Computed values

| Formula | Symmetry | System | Theory | Remark | Result |
|---|---|---|---|---|---|
| NbV3Au2 | Amm2, no. 38 | - | optB88-vdW | - | density of states N(E) averaged over approximately EF ± 0.4 eV 0.850 states/eV per atom |
| Ge4Bi3InTe10 | Pm, no. 6 | V_{Te}[0] (site 5 of 10), 36-atom supercell | r²SCAN+rVV10 | - | density of states N(E) averaged over approximately EF ± 0.4 eV 0.227 states/eV per atom |
| W3Mo3Al2 | Pmm2 | In substituting for Al (site 1 of 2), 1 in 8 | r²SCAN+SOC | - | density of states N(E) averaged over approximately EF ± 0.4 eV 0.409 states/eV per atom |
| MgPtGa3 (1 0 0) | I4mm, no. 107 | slab thickness = 3.8 Å | DFT-PBEsol | doubtful | vacuum work function 3.67 eV |
| Ta3W | R-3m, no. 166 | - | DFT (r2SCAN) | - | density of states N(E) averaged over approximately EF ± 0.4 eV 1.005 states/eV per atom |
| IrAg2CuAl4 | P3m1, no. 156 | - | DFT (LDA) | - | density of states N(E) averaged over approximately EF ± 0.2 eV 0.233 states/eV per atom |
| TiTa5 | P21/m, no. 11 | - | DFT (r2SCAN) | - | density of states N(E) averaged over approximately EF ± 0.4 eV 1.370 states/eV per atom |
| FrCuO (1 0 0) | Cmcm, no. 63 | slab thickness = 15.2 Å | DFT (LDA) | doubtful: it includes the strain energy of another functional's geometry | E_surf 0.26 J m⁻² |